Crystal & Symmetry & Functional & Result \\
\hline
tetragonal TaON (tantalum oxynitride) & I4$_1$md, No. 109 & r²SCAN & ρ 8.93 g/cm³; energy relative to competing phases 74 meV/atom; crystal binding energy relative to isolated atoms 7.30 eV per atom \\
orthorhombic Cu$_2$SiO$_3$ & Cmc2$_1$, No. 36 & r²SCAN & ρ 4.18 g/cm³; energy relative to competing phases 135 meV/atom; crystal binding energy relative to isolated atoms 5.13 eV per atom \\
rhombohedral LuOF (lutetium oxyfluoride) & R$\bar{3}$m, No. 166 & r2SCAN+rVV10 & V/N 13 Å^3/atom \\
hexagonal intermetallic RuAl$_3$ & P6$_3$/mmc, No. 194 & r²SCAN & E$_{form}$ -0.6 eV per atom \\
triclinic Cs$_7$Li$_2$P$_2$O$_8$ & P$\bar{1}$, No. 2 & GGA-PBE & calculated energy gap 0.0 eV \\
LiAlGeSe4 & I222 & a fit to the RPA's screening (on r2SCAN's bands) & inverse screening length μ 1.16 Å⁻¹ \\
tetragonal lithium barium oxide Li$_2$BaO$_2$ & I4/mcm, No. 140 & r²SCAN & ρ 4.37 g/cm³; crystal binding energy relative to isolated atoms 4.39 eV per atom \\
trigonal lithium aluminum titanium oxide LiAl$_3$Ti$_2$O$_9$ & P$\bar{3}$, No. 147 & HSE & calculated E$_g$ (direct) 5.12 eV \\